Calculated properties

## CsLiHgSe2 (I-4m2)
DFT (PBEsol) results
unit-cell parameter a: 4.359 Å
c-axis lattice parameter: 14.52 Å
ρ: 5.999 g/cm^3
mean nearest-neighbour distance: 2.888 Å
average distance between Hg and its 4 nearest neighbours: 2.681 Å